Computed values

According to r2SCAN, amorphous (In₀.₆₁Ga₀.₃₉)₂O₃ (remark: a learned potential made the glass) has a static dielectric constant ε_0 of 15.8. At the r2SCAN+rVV10 level, amorphous In–Ge–Te (12 at.% In, 38 at.% Ge and 50 at.% Te) (remark: a learned potential made the glass) shows a density (d) of 5.639 g cm⁻³, a Young's modulus E of 31.0 GPa, a ⟨CN⟩ of 3.14, a mean bond length of 2.758 Å and a formation energy per atom (E_form) of -0.0313 eV/atom. According to r2SCAN with HSE06's shift, amorphous tin aluminum zinc oxide (Al/(Sn+Al+Zn) = 0.36, Zn/(Sn+Al+Zn) = 0.11) (remark: a learned potential made the glass) has a calculated optical gap E_opt from Tauc extrapolation of 2.87 eV and a refractive index (633 nm) of 1.935. According to r2SCAN with HSE06's shift, amorphous Hf78Y15Zr7 oxide (remark: a learned potential made the glass) has a calculated optical gap E_opt from Tauc extrapolation of 5.42 eV and a refractive index (633 nm) of 2.053. According to r2SCAN, amorphous GeAsTe (atomic ratio Ge:As:Te = 10:40:50) (remark: a learned potential made the glass) has a static dielectric constant ε_0 of 20.6. According to r2SCAN with HSE06's shift, amorphous Sn35Zr28Zn21In16 oxide (remark: a learned potential made the glass) has a calculated optical gap E_opt from Tauc extrapolation of 3.24 eV and a refractive index (633 nm) of 2.079. At the r2SCAN with HSE06's shift level, amorphous Ge–As–Sb–Se (9 at.% Ge, 5 at.% As, 5 at.% Sb and 81 at.% Se) (remark: a learned potential made the glass; this method failed a lab check: Tauc gap, between like materials) shows a calculated optical gap E_opt from Tauc extrapolation of 1.56 eV. At the r2SCAN+rVV10 level, amorphous In12Te71S11Se6 (remark: a learned potential made the glass) shows a density (d) of 5.560 g cm⁻³, a Young's modulus E of 22.4 GPa, a ⟨CN⟩ of 2.71 and a formation energy per atom (E_form) of -0.0696 eV/atom. At the r2SCAN+rVV10 level, amorphous titanium hafnium oxide (Ti₀.₆₁Hf₀.₃₉O₂) (remark: a learned potential made the glass) shows a density (d) of 6.252 g cm⁻³, a Young's modulus E of 135 GPa, a mean number of nearest neighbours around a cation of 5.97, a mean bond length of 2.010 Å and a formation energy per atom (E_form) of -3.47 eV/atom. According to r2SCAN with HSE06's shift, amorphous tantalum zirconium aluminum oxide (Zr/(Ta+Zr+Al) = 0.26, Al/(Ta+Zr+Al) = 0.07) (remark: a learned potential made the glass) has a calculated optical gap E_opt from Tauc extrapolation of 4.78 eV and a refractive index (633 nm) of 2.114. At the r2SCAN with HSE06's shift level, amorphous Y37Al36Hf27 oxynitride with 15% N (remark: a learned potential made the glass) shows a calculated optical gap E_opt from Tauc extrapolation of 4.53 eV and a refractive index (633 nm) of 2.015. According to r2SCAN, amorphous Ge29Se46S25 (remark: a learned potential made the glass) has a static dielectric constant ε_0 of 6.91. According to r2SCAN+rVV10, amorphous indium silicon gallium oxide (Si/(In+Si+Ga) = 0.18, Ga/(In+Si+Ga) = 0.16) (remark: a learned potential made the glass) has a density (d) of 5.796 g cm⁻³, a Young's modulus E of 96.5 GPa, a mean number of nearest neighbours around a cation of 5.16, a mean bond length of 2.045 Å and a formation energy per atom (E_form) of -2.05 eV/atom. According to r2SCAN with HSE06's shift, amorphous Ge23Sb18Se41Te18 (remark: a learned potential made the glass) has a refractive index (1550 nm) of 3.429. At the r2SCAN level, amorphous Ta74Zr26 oxide (remark: a learned potential made the glass) shows a static dielectric constant ε_0 of 21.0. According to r2SCAN+rVV10, amorphous indium germanium silicon oxide (Ge/(In+Ge+Si) = 0.3, Si/(In+Ge+Si) = 0.2) (remark: a learned potential made the glass) has a density (d) of 5.226 g cm⁻³, a Young's modulus E of 88.6 GPa, a mean number of nearest neighbours around a cation of 4.95, a mean bond length of 1.975 Å and a formation energy per atom (E_form) of -2.01 eV/atom. At the r2SCAN with HSE06's shift level, amorphous Ge–As–Se (31 at.% Ge, 36 at.% As and 33 at.% Se) (remark: a learned potential made the glass; this method failed a lab check: Tauc gap, between like materials) shows a calculated optical gap E_opt from Tauc extrapolation of 0.942 eV. At the r2SCAN level, amorphous lanthanum zirconium oxide (Zr/(La+Zr) = 0.29) (remark: a learned potential made the glass) shows a static dielectric constant ε_0 of 25.4. At the r2SCAN+D3 level, amorphous Ga–Ge–Se–S (15 at.% Ga, 24 at.% Ge, 52.5 at.% Se and 8.5 at.% S) (remark: a learned potential made the glass) shows a formation energy per atom (ΔE_f) of -0.347 eV/atom. According to r2SCAN+rVV10, amorphous tin zinc zirconium oxide (Zn/(Sn+Zn+Zr) = 0.39, Zr/(Sn+Zn+Zr) = 0.12) (remark: a learned potential made the glass) has a density (d) of 6.191 g cm⁻³, a Young's modulus E of 123 GPa, a mean number of nearest neighbours around a cation of 5.38, a mean bond length of 2.054 Å and a formation energy per atom (E_form) of -1.96 eV/atom. At the r2SCAN level, amorphous tantalum hafnium titanium oxide (Hf/(Ta+Hf+Ti) = 0.17, Ti/(Ta+Hf+Ti) = 0.13) (remark: a learned potential made the glass) shows a static dielectric constant ε_0 of 18.1. At the r2SCAN level, amorphous hafnium lanthanum yttrium aluminum oxide (La/(Hf+La+Y+Al) = 0.18, Y/(Hf+La+Y+Al) = 0.11, Al/(Hf+La+Y+Al) = 0.07) (remark: a learned potential made the glass) shows a static dielectric constant ε_0 of 18.5. According to r2SCAN, amorphous Ge32Te58Se10 (remark: a learned potential made the glass) has a static dielectric constant ε_0 of 24.8. According to r2SCAN with HSE06's shift, amorphous Ga–As–Te (11 at.% Ga, 50 at.% As and 39 at.% Te) (remark: a learned potential made the glass; this method failed a lab check: Tauc gap, between like materials) has a calculated optical gap E_opt from Tauc extrapolation of 0.808 eV. At the r2SCAN with HSE06's shift level, amorphous Ge–Te–Se (41 at.% Ge, 27 at.% Te and 32 at.% Se) (remark: a learned potential made the glass) shows a refractive index (1550 nm) of 3.797. According to r2SCAN with HSE06's shift, amorphous As–Te–S (5 at.% As, 43 at.% Te and 52 at.% S) (remark: a learned potential made the glass) has a refractive index (1550 nm) of 3.787. According to r2SCAN with HSE06's shift, amorphous AsTe (atomic ratio As:Te = 10:90) (remark: a learned potential made the glass; this method failed a lab check: Tauc gap, between like materials) has a calculated optical gap E_opt from Tauc extrapolation of 0.561 eV. At the r2SCAN with HSE06's shift level, amorphous tin aluminum tungsten zinc oxide (Al/(Sn+Al+W+Zn) = 0.22, W/(Sn+Al+W+Zn) = 0.19, Zn/(Sn+Al+W+Zn) = 0.1) (remark: a learned potential made the glass) shows a calculated optical gap E_opt from Tauc extrapolation of 3.67 eV and a refractive index (633 nm) of 1.986. At the r2SCAN level, amorphous tantalum barium hafnium oxide (Ba/(Ta+Ba+Hf) = 0.08, Hf/(Ta+Ba+Hf) = 0.07) (remark: a learned potential made the glass) shows a static dielectric constant ε_0 of 18.2. According to r2SCAN+rVV10, amorphous SiB (atomic ratio Si:B = 42:58, 2.279 g/cc) (remark: a learned potential made the glass) has a Young's modulus E of 164 GPa, a ⟨CN⟩ of 4.99, a mean bond length of 2.005 Å, a formation energy per atom (E_form) of 0.294 eV/atom and a pressure P of -4.6 GPa. According to r2SCAN with HSE06's shift, amorphous Ge–Te–Se (13 at.% Ge, 53 at.% Te and 34 at.% Se) (remark: a learned potential made the glass; this method failed a lab check: Tauc gap, between like materials) has a calculated optical gap E_opt from Tauc extrapolation of 0.816 eV. At the r2SCAN level, amorphous zinc gallium tin oxide (Ga/(Zn+Ga+Sn) = 0.14, Sn/(Zn+Ga+Sn) = 0.06) (remark: a learned potential made the glass) shows a static dielectric constant ε_0 of 12.4.